DFT results

## BaNb7O9 (P4/mmm), interstitial F
PBEsol results
E_b of one added F atom: 1.44 eV
partial atomic volume of a single added F atom: 3.1 Å^3
net spin moment change of the simulation cell after inserting one fluorine atom: 0.00 μ_B

## tetragonal copper hafnium zirconium oxide CuHf₇Zr₈O₃₂ (I-42m)
r2SCAN results
total magnetic moment per atom: 0.00 μB/atom

## tetragonal radium tin oxide Ra₃Sn₂O₇ (I4/mmm)
r2SCAN results
volume: 16.3 A^3/atom

## tetragonal Ca₂₇O₅₃Se (I4mm)
r2SCAN results
formation enthalpy: -2.05 eV/atom